{"formula": "GdPdBi", "sg": "P42/mmc", "xc": "PET-OMat-S (machine-learned potential)", "volume [Å³ per atom]": 27}
{"formula": "Hf3Zr3Ru4Ir2", "sg": "P4/mmm", "xc": "r2SCAN meta-GGA", "volume [Å³ per atom]": 17}